{"compound": "K2Li3Br5", "space_group": "C2/m", "method": "PBEsol", "transverse speed of sound in a polycrystal [km/s]": 1.695, "elastic Debye temperature [K]": 188.7}
{"compound": "Pt2CuAl", "space_group": "I4/mmm, tetragonal", "system": "neutral platinum-site vacancy (VPt), 32-atom simulation cell, with respect to the elemental phases", "method": "MACE-MPA-0 (machine-learned potential)", "formation energy [eV]": 1.69}
{"compound": "MgTi5", "space_group": "P-6m2, hexagonal", "method": "PBEsol", "density of states within about 0.4 eV of the Fermi level [states/eV per atom]": 1.214}
{"compound": "BaCu2O2", "space_group": "I41/amd, tetragonal", "system": "hafnium on the copper site (HfCu), 1 out of 12", "method": "PBEsol", "substitution energy [eV]": 0.03}
{"compound": "NbMoCN", "space_group": "P-6m2, hexagonal", "system": "antimony on the molybdenum site (SbMo), 1 out of 8", "method": "PBEsol", "substitution energy [eV]": 5.46}
{"compound": "MnCoZn2(1 0 0)", "space_group": "I4/mmm, tetragonal", "system": "film thickness 5.5 Å", "method": "SOGGA", "magnetic moment [μB per atom]": 1.19}
{"compound": "HfPd6Zn5", "space_group": "Cmmm", "system": "(010) surface, 18.1 Å film", "method": "PBEsol", "surface energy [J/m²]": 1.63}
{"compound": "Fe5Al8", "space_group": "I-43m", "system": "Ni substituting for Al (11-fold site), 1 in 16", "method": "r2SCAN", "lattice constant a [Å]": 8.770, "mean distance from the doped site to its 11 nearest neighbours [Å]": 2.577, "change in volume per atom [%]": -0.252}
{"compound": "CaNi4Sn6(1 0 0)", "space_group": "I-42m, tetragonal", "system": "film thickness 10.1 Å", "method": "HSE06", "theoretical band gap [eV]": 0.00}
{"compound": "Ni2AuSn4", "space_group": "R-3m, rhombohedral", "method": "HSE06", "density of states within about 0.4 eV of the Fermi level [states/eV per atom]": 0.288}
{"compound": "InAu2Sb", "space_group": "P-6m2, hexagonal", "system": "neutral antimony on the indium site (SbIn), 32-atom simulation cell, with respect to the elemental phases", "method": "r2SCAN", "remark": "doubtful", "formation energy [eV]": 0.82}
{"compound": "PdCu5(1 0 0)", "space_group": "Cmmm, orthorhombic", "system": "film thickness 3.7 Å", "method": "SevenNet-l3i5 (machine-learned potential)", "surface energy [J/m²]": 1.46}
{"compound": "ordered Ta0.5Nb0.5W2", "space_group": "P-3m1, trigonal", "system": "lead on the tantalum site (PbTa), 1 out of 6", "method": "optB88-vdW", "remark": "doubtful: it includes the strain energy of another functional's geometry", "substitution energy [eV]": 3.85}
{"compound": "La5YAs6(0 1 0)", "space_group": "C2/m, monoclinic", "system": "film thickness 19.3 Å", "method": "PBEsol", "theoretical band gap [eV]": 0.00}
{"compound": "Ti2CF2", "space_group": "P-3m1", "system": "sheet, 1 layer", "method": "r2SCAN", "remark": "doubtful: it includes the strain energy of another functional's geometry", "formation energy [eV per atom]": -2.43}
{"compound": "LaRhPdSi2(1 0 0)", "space_group": "I-4m2, tetragonal", "system": "film thickness 4.1 Å", "method": "AM05", "work function [eV]": 3.58}
{"compound": "Ra2SrPo3(10-10)", "space_group": "P-3m1, trigonal", "system": "film thickness 8.7 Å", "method": "HSE06", "theoretical band gap [eV]": 1.65}
{"compound": "CoP2O7", "space_group": "C2, monoclinic", "system": "nitrogen on the oxygen site (NO) (site 1 of 4), 1 out of 21", "method": "GAM", "remark": "doubtful: the moment doesn't fit the electron count, so bands are partly filled on this k-mesh", "net spin moment of the cell [μB]": 10.94, "largest spin moment on one atom [μB]": 2.547}
{"compound": "double perovskite Sr2YSbO6(0 1 0)", "system": "film thickness 11.7 Å", "method": "HSE06", "surface energy [J/m²]": 1.28}
{"compound": "Ir2Zn2B", "space_group": "P4/mbm, tetragonal", "system": "neutral zinc-site vacancy (VZn), 40-atom simulation cell, with respect to the elemental phases", "method": "PBEsol", "formation energy [eV]": 1.35}
{"compound": "In2Ga2STe5", "space_group": "Cm", "method": "r2SCAN", "lattice constant a [Å]": 14.12, "lattice constant b [Å]": 4.205, "lattice constant c [Å]": 12.26}
{"compound": "palladium monoselenide(1 0 1)", "space_group": "P42/mmc, tetragonal", "system": "film thickness 9.5 Å", "lab value": "PdSe (B34, P42/m): band gap = 0.2 eV (polycrystal, thermal gap, n-type)", "method": "HSE06", "theoretical band gap [eV]": 0.63}
{"compound": "BaIn2Ga2(1 0 0)", "space_group": "I4/mmm, tetragonal", "system": "film thickness 9.5 Å", "method": "MS-B86bl", "density of states within about 0.2 eV of the Fermi level [states/eV per atom]": 0.532}
{"compound": "MgHfPtPd", "space_group": "F-43m, cubic", "system": "neutral platinum on the hafnium site (PtHf), 32-atom host supercell", "method": "r2SCAN", "density of states within about 0.4 eV of the Fermi level [states/eV per atom]": 0.486}
{"compound": "GaAlSeS", "space_group": "P3m1", "system": "neutral S vacancy, 36-atom cell, from the pure elements", "method": "HSE06+D3(BJ)", "remark": "doubtful: it includes the strain energy of another functional's geometry", "formation energy [eV]": 4.63}
{"compound": "Mg2LaAu4Zn", "space_group": "R-3m", "system": "(11-20) surface, 11.3 Å film", "method": "r2SCAN+D3(BJ)-ATM", "remark": "doubtful", "density of states within about 0.2 eV of the Fermi level [states/eV per atom]": 0.541}
{"compound": "ScIn4AlN6", "space_group": "P3m1, trigonal", "system": "zinc on the indium site (ZnIn) (site 3 of 4), 1 out of 16", "method": "BEEF-vdW", "theoretical widest gap near the Fermi level [eV]": 0.660, "theoretical gap between filled and empty levels [eV]": 0.000}
{"compound": "TiMo(1 0 0)", "space_group": "Pmmn, orthorhombic", "system": "film thickness 11.1 Å", "method": "r2SCAN", "work function [eV]": 4.47}
{"compound": "La2Cu2O5", "space_group": "Pbam", "system": "Ba substituting for La, 1 in 8", "method": "r2SCAN", "density of states within about 0.4 eV of the Fermi level [states/eV per atom]": 0.228}
{"compound": "ordered PbS0.5Se0.5(1 1 0)", "space_group": "I41/amd, tetragonal", "system": "film thickness 8.5 Å", "method": "r2SCAN", "mean distance to the nearest neighbour [Å]": 2.765, "distance between the film's outermost nuclei [Å]": 6.513, "shortest distance between two atoms [Å]": 2.731}
{"compound": "Mn2PtNi9", "space_group": "P-3m1", "system": "(0001) surface, 18.4 Å film", "method": "r2SCAN", "magnetic moment [μB per atom]": 1.16}
{"compound": "Ba2Mg6In", "space_group": "C2/m", "system": "(100) surface, 5.3 Å film", "method": "r2SCAN", "density of states within about 0.2 eV of the Fermi level [states/eV per atom]": 0.804}